Simulation summary

Calculations on ordered Cs₁.₅Rb₀.₅KSb [P3m1] with HSE06 hybrid DFT (remark: doubtful: it includes the strain energy of another functional's geometry) yield a formation energy of -0.45 eV per atom. With vdW-DF3-opt2, we obtain for YPdAuIn(110) surface [F4̄3m] (7.2 Å film) (remark: doubtful: it includes the strain energy of another functional's geometry) a surface energy of 1.15 J/m². With HSE06 hybrid DFT, we obtain for Ir₄CoAl₅ [P4/mmm] a calculated band gap of 0.00 eV. With HSE06 hybrid DFT, we obtain for Na₃Tl₂Br₅(100) surface [C2/m] (18.9 Å film) a calculated smallest direct gap of 4.229 eV.